First-principles data

compound	space group	system	theory	remark	result
Ir2Ni	I4/mmm	-	r2SCAN	-	density of states N(E) averaged over approximately EF ± 0.2 eV 1.092 states/eV per atom; average Fermi velocity 4.604 10⁵ m/s
KSrSb	P63/mmc	-	HSE06	doubtful	conduction-band effective mass 0.17 m_e
(0001)-oriented La2Pd6Al surface	R-3m	11.6 Å thin film	LDA	doubtful: it includes the strain energy of another functional's geometry	specific surface energy 1.21 J/m^2
Ti2PdCu2Zn2	R-3m	-	PET-OMat-S (machine-learned potential)	-	lowest zone-center optical phonon frequency (negative if imaginary) 95.80 cm⁻¹
Pb5Sn2Se7	P-1	neutral lead on the selenium site (next to 4 Pb and 2 Sn), simulation box of 28 atoms	optB88-vdW	-	theoretical energy separation between the highest filled and lowest empty states 0.000 eV
Ga4NP2Sb	P3m1	neutral Ga vacancy (next to 3 P), 32-atom cell, from the pure elements	MS-PBEl	doubtful: it includes the strain energy of another functional's geometry	formation energy E_f 0.57 eV
LaAg3In2	P63/mmc	neutral In-on-Ag antisite (11-fold site), 36-atom cell, from the pure elements	SevenNet-l3i5 (machine-learned potential)	-	formation energy E_f -0.04 eV
Zr5TaGe4	P4/m	germanium-site antimony, 1 in every 12 substituted	r2SCAN+SOC	-	density of states N(E) averaged over approximately EF ± 0.4 eV 0.580 states/eV per atom
(010)-oriented Y7Pt2Se2 surface	Imm2	15.1 Å thin film	HSE06	-	density of states N(E) averaged over approximately EF ± 0.2 eV 0.705 states/eV per atom
MnAu2Zn	-	(110)-oriented slab, ≈9-Å-thick layer	AM05	-	E_vac − EF 4.51 eV
(10-10)-oriented Mg2Ir3Sb surface	P-3m1	15.3 Å thin film	rev-vdW-DF2	-	E_vac − EF 4.51 eV
YPd4Ga8	C2/m	neutral gallium vacancy (14-fold site), simulation box of 26 atoms	rMS-RPBEl	-	density of states N(E) averaged over approximately EF ± 0.4 eV 0.369 states/eV per atom